Relaxed structures from a DFT study of these cases:
- a Ga vacancy with added 2 H near the interface of amorphous Al2O3 on amorphous InGaZnO4
- a Ga vacancy near the interface of amorphous Al2O3 on amorphous InGaZnO4

They can include metastable forms and reference structures, such as a clean host or a free molecule. Learned potentials proposed many of the starting structures, and made any amorphous part.

A periodic cell (Al52Ga19H2In20O158Zn20, charge +2, net moment 1 μB), relaxed in HSE06:
271
Lattice="11 0 0 0 11 0 0 0 25.6374" pbc="T T T"
O 7.56 9.474 0.216
O 0.248 9.908 0.228
Ga 8.293 3.721 0.294
In 2.571 3.927 0.504
O 5.686 7.192 0.629
Zn 6.894 0.23 0.675
Zn 3.54 0.539 0.678
Ga 5.682 5.305 1.04
In 9.387 9.077 1.019
O 8.983 5.28 1.08
In 10.939 6.127 1.099
In 3.57 7.498 1.06
O 1.388 7.706 1.105
O 5.836 3.223 1.179
O 3.831 5.375 1.302
O 9.056 2.638 1.619
Zn 10.958 2.882 1.609
O 0.387 0.957 1.73
O 3.08 2.179 1.699
O 3.289 9.902 1.724
Zn 1.427 9.622 1.815
O 0.908 4.466 2.143
O 5.809 0.301 2.357
O 9.616 7.517 2.464
O 8.776 10.548 2.497
Ga 5.745 2.114 2.572
O 6.367 5.56 2.836
Zn 8.437 5.762 2.921
O 4.277 7.704 3.045
Ga 10.342 0.291 3.061
Ga 2.811 1.985 3.485
Zn 8.801 2.838 3.504
O 0.365 9.712 3.476
In 4.191 9.876 3.597
O 1.017 6.702 3.683
O 7.096 2.089 3.863
O 4.563 2.672 3.931
Zn 4.945 4.691 3.906
Ga 1.302 4.862 3.922
Ga 10.684 7.949 3.896
In 7.337 10.918 4.112
Zn 2.849 7.093 4.185
In 6.037 7.345 4.198
O 1.582 3.004 4.33
O 9.3 4.501 4.27
O 6.006 9.388 4.402
O 2.892 0.435 4.489
O 10.066 1.41 4.499
O 3.174 5.171 4.542
O 7.902 6.871 4.958
O 2.922 8.785 5.087
Zn 1.484 10.039 5.066
Ga 5.753 2.439 5.466
O 6.189 4.244 5.489
Zn 0.051 2.955 5.597
O 8.578 10.088 5.615
O 10.543 8.128 5.679
O 0.771 4.893 5.834
O 6.472 0.865 5.955
In 8.27 5.01 5.965
O 5.127 6.913 6.05
In 2.686 4.083 6.347
In 9.787 0.496 6.487
In 8.598 8.177 6.542
Zn 0.288 6.571 6.632
Zn 2.817 0.888 6.714
O 4.209 2.555 6.709
O 0.77 10.664 6.76
In 3.74 8.127 6.938
O 9.706 2.611 7.029
O 1.523 2.485 7.108
Zn 5.599 5.338 7.098
O 4.152 10.302 7.138
O 9.419 6.27 7.339
O 1.701 7.659 7.498
In 6.518 10.649 7.578
O 7.314 4.546 7.847
O 3.723 5.22 7.755
O 7.088 8.675 7.904
Ga 0.861 9.216 7.953
O 8.479 0.425 8.153
In 8.073 2.587 8.51
Ga 4.463 2.393 8.554
O 6.159 1.808 8.709
In 0.228 2.984 8.708
O 10.167 9.032 8.687
O 3.321 1.028 9.028
Zn 8.673 5.511 9.001
O 4.247 8.294 9.031
Ga 3.969 10.242 8.981
O 2.017 9.723 9.347
O 0.03 1.116 9.562
O 9.454 3.778 9.609
Ga 3.723 5.26 9.558
O 5.729 10.341 9.683
O 1.632 4.01 9.908
O 5.445 6.025 9.869
In 6.252 8.114 9.862
O 4.228 3.504 10.02
In 9.431 10.95 9.964
Zn 1.717 0.457 10.123
O 8.127 7.059 10.13
Ga 9.774 7.963 10.127
H 5.987 5.412 10.374
Zn 2.842 8.291 10.438
Zn 6.249 1.037 10.573
O 8.133 1.481 10.588
O 2.741 6.386 10.738
O 10.52 6.558 10.971
Ga 2.779 3.027 11.123
O 9.707 9.42 11.318
In 0.952 5.231 11.597
H 3.367 6.358 11.552
O 2.135 1.445 11.68
In 9.161 2.757 11.816
O 3.204 9.566 11.837
O 6.022 8.508 11.939
Zn 8.734 6.274 12.017
O 5.264 1.11 12.191
O 10.938 3.561 12.334
O 2.799 4.273 12.426
O 8.155 4.533 12.38
Zn 5.03 10.162 12.385
O 10.13 1.013 12.829
O 4.222 6.495 12.762
Ga 0.933 1.333 13.064
Ga 9.858 9.055 13.137
O 8.48 7.765 13.277
Ga 2.218 9.313 13.321
O 0.614 8.315 13.396
O 3.529 7.337 13.463
Ga 5.962 1.961 13.625
O 0.476 5.624 13.636
O 7.806 2.186 13.725
Ga 6.739 8.359 13.654
Zn 4.051 4.46 13.807
O 5.845 3.796 13.858
Al 7.728 4.065 14.034
O 1.533 10.864 14.01
Al 0.061 3.996 14.144
O 6.309 10.124 14.069
O 1.072 2.568 14.352
Al 0.637 7.008 14.628
O 9.565 9.952 14.683
In 9.319 1.06 14.829
O 9.426 3.775 14.867
O 7.494 5.582 15.009
O 3.119 9.184 14.996
O 5.782 7.6 15.222
O 5.349 1.432 15.333
O 4.161 5.715 15.419
Al 3.745 7.525 15.415
O 2.043 6.776 15.6
Al 6.216 10.899 15.64
O 3.159 3.456 15.738
O 10.258 7.242 15.659
Al 2.037 10.448 15.721
Al 5.879 5.727 15.823
Al 8.677 6.494 16.046
Al 1.43 2.534 16.097
O 0.715 4.292 16.063
Al 2.458 5.084 16.118
O 7.83 0.336 16.222
Al 9.89 8.973 16.152
O 2.33 1.046 16.321
Al 4.653 2.742 16.396
O 8.235 8.235 16.385
O 0.553 9.649 16.383
O 10.574 1.889 16.467
Al 9.799 3.555 16.695
O 5.815 4.085 16.691
O 5.549 9.74 16.777
Al 6.562 8.227 16.923
O 8.938 5.141 17.187
O 8.1 2.803 17.274
O 3.952 7.685 17.305
O 6.665 6.389 17.364
Al 7.299 4.325 17.622
O 2.782 10.162 17.629
Al 7.907 1.144 17.791
O 4.337 1.978 17.929
O 2.516 5.248 17.866
Al 4.246 9.321 17.879
O 1.576 2.617 18.045
Al 1.035 9.59 18.092
Al 2.676 1.088 18.151
Al 2.76 6.892 18.391
O 10.345 3.521 18.498
O 10.204 9.101 18.502
Al 10.915 1.794 18.633
O 1.4 7.959 18.588
O 6.494 0.526 18.651
O 9.357 0.802 18.733
Al 1.155 4.324 18.661
O 6.731 8.499 18.709
O 0.927 0.222 18.809
O 0.119 5.762 18.881
Al 7.21 6.787 19.15
Al 9.462 5.063 19.216
O 7.473 4.755 19.326
O 8.95 6.85 19.319
Al 10.702 7.445 19.273
Al 5.147 1.52 19.477
O 4.561 9.351 19.649
Al 9.494 10.293 19.637
Al 6.394 9.967 19.81
O 3.382 0.888 19.862
O 3.49 6.737 19.976
O 0.479 1.921 20.425
O 1.884 4.261 20.353
O 5.969 6.396 20.364
O 6.002 2.814 20.457
O 8.014 10.169 20.499
Al 0.987 0.206 20.712
Al 6.164 4.631 20.802
Al 4.868 7.767 20.772
O 2.083 9.774 20.838
O 5.59 0.363 20.888
O 9.777 4.719 20.936
O 0.116 7.486 20.996
Al 3.773 10.482 20.953
Al 2.961 5.478 21.089
O 10.466 10.362 21.057
Al 1.303 3.006 21.476
O 6.217 8.8 21.456
O 4.385 4.571 21.658
Al 6.609 1.677 21.82
Al 0.062 5.79 21.808
Al 1.671 8.185 21.768
O 3.619 8.265 22.01
Al 7.607 9.634 22.135
O 8.27 2.354 22.244
O 1.827 6.296 22.161
O 7.197 4.858 22.308
Al 8.886 4.206 22.392
O 0.998 0.48 22.521
O 2.688 2.458 22.502
O 0.43 3.977 22.627
O 3.871 10.95 22.753
Al 4.142 3.358 22.925
Al 10.614 10.246 22.856
O 7.013 0.121 23.009
O 9.072 9.082 22.978
O 5.605 2.383 23.133
O 9.787 5.94 23.078
Al 2.464 0.854 23.306
O 0.778 8.87 23.265
O 5.042 6.478 23.592
Al 4.153 7.942 23.637
Al 6.581 5.766 23.707
Al 9.281 7.464 23.743
Al 5.361 10.86 23.724
Al 8.693 1.716 23.857
O 9.997 0.533 24.169
O 9.319 3.535 24.204
O 7.589 7.168 24.189
O 5.372 9.153 24.234
Al 0.106 3.917 24.32
O 4.051 3.459 24.694
O 2.846 8.093 24.782
O 2.139 0.52 24.964
Al 5.71 2.643 25.025
Al 1.044 8.404 24.997
O 6.679 4.61 25.096
O 5.192 0.811 25.232
O 7.498 1.964 25.172
O 1.011 5.122 25.199
O 10.273 7.661 25.205
Al 6.55 8.222 25.177
O 0.588 2.564 25.339
Al 0.431 0.737 25.488

A periodic cell (Al52Ga19H2In20O158Zn20, charge +1), relaxed in HSE06:
271
Lattice="11 0 0 0 11 0 0 0 25.6374" pbc="T T T"
O 7.592 9.463 0.225
O 0.27 9.905 0.243
Ga 8.306 3.743 0.297
In 2.597 3.945 0.484
Zn 6.906 0.222 0.644
Zn 3.55 0.525 0.647
O 5.7 7.191 0.644
Ga 5.696 5.307 1.079
O 8.984 5.322 1.06
In 10.954 6.126 1.123
In 3.576 7.506 1.086
O 1.39 7.699 1.113
In 9.414 9.065 1.07
O 5.86 3.214 1.178
O 3.844 5.384 1.299
O 3.063 2.194 1.613
O 9.076 2.678 1.617
Zn 10.986 2.88 1.615
O 3.352 9.788 1.573
O 0.392 0.953 1.738
Zn 1.473 9.624 1.834
O 0.91 4.475 2.182
O 5.819 0.28 2.312
O 9.666 7.509 2.534
O 8.828 10.534 2.532
Ga 5.825 2.094 2.574
O 6.377 5.559 2.88
Zn 8.435 5.78 2.907
Ga 10.394 0.278 3.111
O 4.279 7.682 3.111
Ga 2.843 1.991 3.406
Zn 8.841 2.829 3.522
O 0.428 9.703 3.506
In 4.298 9.864 3.453
O 1.099 6.72 3.749
O 7.155 2.033 3.856
O 4.592 2.649 3.875
Zn 4.982 4.659 3.978
Ga 1.354 4.87 3.954
Ga 10.756 7.956 3.969
O 2.909 0.316 4.091
O 9.266 4.536 4.249
In 7.404 10.889 4.169
O 1.657 2.987 4.353
Zn 2.901 7.123 4.367
In 5.997 7.317 4.351
O 6.05 9.367 4.388
O 10.104 1.423 4.522
O 3.206 5.163 4.6
Zn 1.64 10.154 5.036
O 7.867 6.912 5.091
O 3.026 8.841 5.217
Ga 5.651 2.364 5.508
Zn 0.081 2.891 5.626
O 6.107 4.172 5.578
O 8.723 10.071 5.605
O 10.639 8.103 5.766
O 6.445 0.801 5.925
O 0.805 4.849 5.859
In 8.254 5.013 5.953
O 5.022 6.831 6.199
In 2.71 3.944 6.319
In 9.771 0.487 6.616
O 4.05 2.277 6.589
Zn 0.299 6.502 6.702
In 8.659 8.227 6.665
O 0.842 10.684 6.751
O 9.678 2.557 7.049
In 3.876 8.31 7.062
Zn 2.66 0.805 7.212
O 1.432 2.454 7.166
Zn 5.637 5.319 7.334
O 9.429 6.264 7.359
O 4.106 10.356 7.549
O 1.765 7.613 7.642
In 6.274 10.771 7.675
O 7.44 4.469 7.79
O 6.953 8.759 7.854
Ga 0.781 9.189 7.867
O 3.889 4.461 8.032
O 8.305 0.406 8.212
Ga 4.287 2.583 8.504
In 8.022 2.568 8.491
O 10.052 8.963 8.495
O 6.007 1.925 8.586
In 0.186 2.942 8.775
Zn 8.668 5.477 8.997
O 3.198 1.123 9.196
O 4.196 8.299 9.193
O 5.757 5.921 9.366
O 1.816 9.652 9.404
O 10.748 1.023 9.48
O 9.438 3.774 9.634
Ga 3.734 10.117 9.591
Zn 2.21 7.57 9.69
In 6.269 7.879 9.654
Ga 4.172 5.165 9.838
O 5.644 10.672 9.87
O 1.629 3.809 9.965
Zn 1.423 0.415 10.098
Ga 9.969 7.964 10.073
In 9.077 10.986 10.119
O 8.34 7.038 10.175
O 4.433 3.333 10.324
O 0.389 6.904 10.375
Zn 5.952 1.694 10.594
O 7.932 1.672 10.621
O 6.42 9.787 10.717
O 3.012 6.191 10.77
Ga 2.796 2.89 11.142
O 9.773 9.424 11.26
In 1.156 5.269 11.517
O 1.982 1.36 11.627
O 3.511 9.812 11.626
In 9.16 2.911 11.723
Zn 7.962 6.415 12.024
O 5.245 1.313 12.311
O 10.886 3.744 12.282
O 6.142 7.492 12.292
O 8.072 4.597 12.387
H 5.209 7.267 12.432
Zn 5.184 10.372 12.402
O 2.78 4.096 12.503
H 3.296 6.881 12.604
O 10.066 1.072 12.762
Ga 0.888 1.263 13.056
Ga 9.956 9.08 13.089
Ga 2.486 9.259 13.114
O 3.462 7.536 13.301
O 8.525 7.851 13.274
O 0.697 8.37 13.306
O 0.682 5.668 13.588
Ga 5.996 2.104 13.719
O 7.829 2.286 13.815
Zn 3.974 4.333 13.861
Ga 6.834 8.303 13.884
O 1.608 10.781 13.862
O 5.853 3.919 13.976
O 6.32 10.078 14.018
Al 0.094 4.073 14.058
Al 7.772 4.144 14.06
O 0.983 2.552 14.308
Al 0.716 7.084 14.543
O 9.596 9.99 14.634
In 9.32 1.091 14.79
O 9.468 3.955 14.847
O 7.488 5.662 15.013
O 3.235 9.274 14.966
O 4.136 5.747 15.307
Al 3.709 7.557 15.267
O 5.769 7.604 15.291
O 5.36 1.445 15.362
O 2.038 6.848 15.634
O 10.294 7.277 15.563
Al 2.045 10.447 15.587
Al 6.216 10.899 15.616
O 3.161 3.469 15.711
Al 5.844 5.731 15.813
Al 1.404 2.543 16.047
O 0.742 4.312 16.033
Al 8.747 6.502 15.991
Al 2.441 5.128 16.081
Al 9.913 8.992 16.091
O 7.831 0.349 16.183
O 2.286 1.037 16.257
O 8.235 8.234 16.32
O 0.581 9.659 16.321
O 10.54 1.931 16.42
Al 4.646 2.764 16.41
Al 9.81 3.61 16.657
O 5.78 4.12 16.724
O 5.594 9.748 16.778
Al 6.57 8.205 16.952
O 8.089 2.857 17.229
O 8.957 5.19 17.182
O 3.969 7.695 17.268
O 6.654 6.375 17.395
Al 7.296 4.391 17.614
O 2.798 10.197 17.628
Al 7.907 1.188 17.747
O 2.536 5.258 17.834
Al 4.246 9.328 17.831
O 4.312 1.981 17.917
O 1.569 2.618 18.003
Al 1.055 9.608 18.032
Al 2.662 1.076 18.109
Al 2.776 6.913 18.344
O 10.352 3.543 18.469
O 10.211 9.118 18.452
O 6.503 0.564 18.625
Al 10.915 1.816 18.617
Al 1.175 4.334 18.63
O 1.412 7.982 18.556
O 9.355 0.829 18.695
O 6.778 8.506 18.712
O 0.917 0.23 18.777
O 0.142 5.777 18.864
Al 9.484 5.08 19.208
Al 7.235 6.792 19.164
O 7.502 4.769 19.331
O 8.975 6.867 19.326
Al 10.728 7.467 19.252
Al 5.141 1.535 19.46
O 4.578 9.361 19.614
Al 9.504 10.313 19.597
O 3.367 0.902 19.848
Al 6.404 9.987 19.784
O 3.497 6.748 19.943
O 1.9 4.26 20.326
O 0.486 1.932 20.4
O 6.008 2.825 20.442
O 5.981 6.405 20.365
O 8.026 10.197 20.474
Al 1.004 0.211 20.681
Al 4.874 7.781 20.748
Al 6.174 4.64 20.801
O 2.1 9.777 20.825
O 5.589 0.375 20.858
O 9.8 4.726 20.927
Al 3.783 10.497 20.922
O 0.141 7.501 20.977
O 10.478 10.366 21.023
Al 2.972 5.488 21.056
O 6.226 8.816 21.429
Al 1.314 3.012 21.459
O 4.393 4.581 21.635
Al 6.618 1.683 21.808
Al 0.074 5.807 21.798
Al 1.689 8.193 21.762
O 3.634 8.252 22.003
O 1.84 6.294 22.139
Al 7.62 9.643 22.107
O 8.284 2.357 22.233
O 7.212 4.864 22.305
Al 8.902 4.216 22.384
O 1.008 0.489 22.488
O 2.702 2.465 22.486
O 0.445 3.979 22.621
O 3.88 10.951 22.73
Al 10.626 10.252 22.831
Al 4.157 3.37 22.91
O 7.006 0.118 22.981
O 9.081 9.085 22.953
O 5.624 2.405 23.115
O 9.8 5.961 23.064
Al 2.471 0.856 23.284
O 0.787 8.878 23.259
O 5.054 6.462 23.59
Al 4.158 7.919 23.637
Al 6.597 5.764 23.715
Al 9.29 7.478 23.748
Al 5.365 10.842 23.707
Al 8.718 1.731 23.852
O 10.01 0.53 24.149
O 9.328 3.55 24.189
O 7.597 7.172 24.188
O 5.379 9.139 24.233
Al 0.117 3.908 24.317
O 4.074 3.475 24.674
O 2.84 8.047 24.766
O 2.139 0.516 24.937
Al 5.728 2.65 25.016
Al 1.053 8.404 25.003
O 6.695 4.612 25.104
O 5.203 0.813 25.2
O 7.517 1.96 25.161
O 1.015 5.108 25.21
O 10.278 7.669 25.212
Al 6.564 8.221 25.189
O 0.571 2.55 25.332
Al 0.439 0.727 25.494

A periodic cell (Al52Ga19H2In20O158Zn20, charge +1), relaxed in HSE06:
271
Lattice="11 0 0 0 11 0 0 0 25.6374" pbc="T T T"
O 7.591 9.459 0.238
Ga 8.306 3.728 0.298
O 0.267 9.902 0.258
In 2.599 3.938 0.495
Zn 6.897 0.211 0.657
Zn 3.553 0.518 0.669
O 5.708 7.187 0.651
Ga 5.699 5.302 1.077
O 8.999 5.305 1.052
In 10.962 6.125 1.123
In 3.589 7.508 1.083
O 1.399 7.694 1.118
In 9.412 9.059 1.077
O 5.861 3.212 1.183
O 3.848 5.383 1.304
O 3.067 2.186 1.633
O 9.071 2.666 1.628
Zn 10.979 2.879 1.622
O 3.343 9.796 1.612
O 0.39 0.954 1.75
Zn 1.466 9.61 1.841
O 0.912 4.47 2.175
O 5.809 0.268 2.328
O 9.65 7.5 2.537
Ga 5.81 2.084 2.57
O 8.818 10.522 2.553
O 6.396 5.558 2.877
Zn 8.448 5.757 2.89
Ga 10.385 0.278 3.112
O 4.308 7.683 3.099
Ga 2.844 1.986 3.426
Zn 8.83 2.821 3.53
O 0.406 9.692 3.5
In 4.286 9.863 3.49
O 1.079 6.716 3.733
O 7.142 2.028 3.853
O 4.595 2.651 3.876
Ga 1.342 4.867 3.945
Zn 4.996 4.66 3.98
Ga 10.729 7.944 3.977
O 2.907 0.329 4.173
O 9.283 4.527 4.245
In 7.409 10.882 4.187
O 1.641 2.986 4.346
Zn 2.9 7.106 4.305
In 6.035 7.319 4.321
O 6.042 9.372 4.429
O 10.087 1.406 4.533
O 3.204 5.158 4.567
Zn 1.609 10.1 5.023
O 7.889 6.928 5.112
O 3.012 8.808 5.182
Ga 5.695 2.368 5.49
Zn 0.07 2.903 5.616
O 6.137 4.175 5.563
O 8.682 10.06 5.676
O 0.811 4.866 5.85
O 10.645 8.124 5.772
In 8.276 5.022 5.949
O 6.521 0.83 5.953
O 5.045 6.794 6.149
In 2.719 3.969 6.296
O 4.063 2.284 6.532
In 9.778 0.483 6.628
Zn 0.316 6.52 6.695
In 8.661 8.214 6.736
O 0.857 10.694 6.741
Zn 2.663 0.853 7.005
O 9.688 2.555 7.047
In 3.909 8.253 7.004
O 1.434 2.486 7.137
Zn 5.672 5.33 7.332
O 4.176 10.349 7.336
O 9.458 6.257 7.359
O 1.797 7.627 7.622
In 6.393 10.727 7.658
O 7.461 4.472 7.781
Ga 0.806 9.194 7.86
O 3.91 4.44 7.998
O 6.97 8.729 7.974
O 8.362 0.406 8.271
Ga 4.308 2.575 8.445
In 8.034 2.572 8.489
O 10.097 8.955 8.505
O 6.027 1.933 8.555
In 0.195 2.981 8.754
O 3.19 1.1 9.045
Zn 8.659 5.495 8.999
O 4.193 8.364 9.158
Ga 3.766 10.208 9.189
O 5.747 5.931 9.318
O 1.888 9.706 9.367
O 10.768 1.077 9.517
O 9.45 3.789 9.619
Zn 2.249 7.59 9.674
Ga 4.191 5.135 9.804
O 5.553 10.751 9.833
In 6.217 7.859 9.871
Zn 1.461 0.486 10.008
O 1.643 3.757 9.989
Ga 9.98 7.959 10.089
In 9.124 0.044 10.211
O 8.373 7.024 10.175
O 4.427 3.287 10.293
O 0.44 6.955 10.406
Zn 5.948 1.747 10.59
O 7.926 1.709 10.635
O 3.012 6.156 10.669
O 6.266 9.873 10.728
Ga 2.808 2.888 11.174
O 9.756 9.415 11.286
In 1.221 5.309 11.541
O 2.094 1.265 11.657
In 9.189 2.964 11.699
H 3.037 10.908 11.937
Zn 7.85 6.422 12.021
O 3.411 9.992 11.964
O 6.13 7.495 12.131
O 5.225 1.337 12.311
O 10.95 3.722 12.258
O 8.096 4.602 12.397
Zn 5.297 10.398 12.435
O 2.801 4.091 12.515
O 10.069 1.09 12.717
H 4.1 7.347 12.726
Ga 0.883 1.239 13.061
Ga 9.904 9.021 13.11
O 8.512 7.801 13.343
O 3.441 7.534 13.411
O 0.658 8.33 13.384
Ga 2.397 9.174 13.35
O 0.675 5.641 13.6
Ga 5.973 2.123 13.734
Ga 6.726 8.223 13.743
O 7.808 2.274 13.825
Zn 4.008 4.451 13.831
O 5.858 3.938 13.975
Al 0.104 4.043 14.045
O 6.326 10.037 14.036
O 1.542 10.776 13.956
Al 7.785 4.136 14.062
O 1.004 2.532 14.307
Al 0.689 7.02 14.597
O 9.597 10.007 14.617
In 9.311 1.101 14.786
O 9.48 3.911 14.835
O 7.497 5.636 15.038
O 3.153 9.258 15.121
Al 3.725 7.548 15.333
O 5.769 7.59 15.287
O 5.354 1.434 15.37
O 4.141 5.732 15.356
O 10.28 7.266 15.601
Al 6.219 10.883 15.618
O 3.151 3.457 15.738
O 2.037 6.82 15.659
Al 1.984 10.46 15.696
Al 5.856 5.715 15.827
O 0.733 4.298 16.046
Al 8.72 6.513 16.028
Al 1.406 2.541 16.061
Al 2.446 5.105 16.108
Al 9.885 8.996 16.058
O 7.831 0.334 16.192
O 2.289 1.047 16.309
O 10.546 1.92 16.418
Al 4.635 2.751 16.427
O 8.248 8.248 16.381
O 0.511 9.682 16.405
Al 9.823 3.602 16.66
O 5.783 4.103 16.74
O 5.573 9.746 16.785
Al 6.566 8.213 16.951
O 8.097 2.836 17.229
O 8.96 5.174 17.189
O 3.973 7.684 17.3
O 6.668 6.376 17.394
Al 7.306 4.364 17.619
O 2.762 10.192 17.681
Al 7.907 1.171 17.756
Al 4.225 9.33 17.844
O 4.308 1.973 17.943
O 2.529 5.246 17.861
O 1.558 2.617 18.04
Al 1.016 9.597 18.113
Al 2.65 1.081 18.154
Al 2.771 6.902 18.368
O 10.343 3.536 18.485
O 6.502 0.555 18.641
O 1.407 7.962 18.586
O 10.227 9.112 18.588
O 9.349 0.827 18.723
Al 10.908 1.817 18.655
Al 1.171 4.329 18.661
O 6.761 8.503 18.723
O 0.905 0.239 18.828
O 0.137 5.765 18.907
Al 9.477 5.066 19.227
Al 7.228 6.79 19.165
O 7.495 4.75 19.337
O 8.965 6.847 19.346
Al 10.716 7.456 19.297
Al 5.14 1.527 19.479
O 4.569 9.36 19.63
Al 9.497 10.328 19.653
Al 6.397 9.981 19.796
O 3.363 0.902 19.883
O 3.499 6.742 19.964
O 0.474 1.941 20.442
O 1.907 4.257 20.352
O 5.981 6.397 20.371
O 6.005 2.817 20.46
O 8.01 10.198 20.503
Al 0.989 0.221 20.724
Al 6.177 4.633 20.804
Al 4.874 7.776 20.754
O 2.078 9.776 20.848
O 5.588 0.367 20.879
Al 3.771 10.483 20.944
O 9.795 4.713 20.95
O 0.127 7.489 21.021
Al 2.977 5.486 21.08
O 10.455 10.403 21.084
Al 1.323 3.014 21.485
O 6.222 8.804 21.451
O 4.398 4.578 21.654
Al 6.617 1.674 21.818
Al 0.077 5.791 21.823
Al 1.68 8.188 21.782
O 3.632 8.263 22.01
Al 7.614 9.633 22.13
O 8.28 2.348 22.246
O 1.846 6.295 22.162
O 7.207 4.857 22.316
Al 8.893 4.203 22.398
O 1.01 0.491 22.53
O 2.707 2.461 22.51
O 0.459 3.986 22.641
O 3.878 10.944 22.752
Al 4.162 3.365 22.923
Al 10.621 10.253 22.871
O 7.012 0.114 23.005
O 9.075 9.079 22.981
O 5.623 2.39 23.131
O 9.801 5.944 23.091
Al 2.478 0.856 23.311
O 0.785 8.877 23.282
O 5.054 6.468 23.603
Al 4.162 7.929 23.64
Al 6.594 5.762 23.72
Al 5.367 10.845 23.72
Al 9.293 7.468 23.76
Al 8.708 1.715 23.861
O 10.004 0.525 24.18
O 9.329 3.534 24.199
O 7.599 7.164 24.198
O 5.384 9.142 24.245
Al 0.115 3.91 24.33
O 4.077 3.471 24.688
O 2.848 8.061 24.777
O 2.143 0.513 24.965
Al 5.727 2.644 25.026
Al 1.057 8.402 25.015
O 6.696 4.609 25.109
O 5.202 0.808 25.218
O 7.514 1.955 25.175
O 1.023 5.109 25.217
O 10.28 7.665 25.227
Al 6.567 8.216 25.194
O 0.576 2.551 25.345
Al 0.44 0.728 25.509
